[r²SCAN] NiO3Si (R-3), -2.25% strain along [0001], no Poisson relaxation: frequency of the lowest Γ-point optical mode (negative values denote imaginary frequencies) = 219.5 cm-1
[r²SCAN] CdTiSO6 (P312): frequency of the lowest Γ-point optical mode (negative values denote imaginary frequencies) = 69.17 cm-1
[PBEsol] H4La4S2SeTe (C2/m), biaxial ε_∥ = -1.5%, (010) plane: frequency of the lowest Γ-point optical mode (negative values denote imaginary frequencies) = 85.02 cm-1, ε_∞ (isotropic average) = 8.721, isotropically averaged refractive index n(λ → ∞) = 2.953
[r²SCAN] TaPt (Cmcm): frequency of the lowest Γ-point optical mode (negative values denote imaginary frequencies) = 82.82 cm-1